formula  space group  functional  formation energy [eV per atom]
CsRb2NpF6  C2/m, No. 12  r2SCAN meta-GGA  -3.37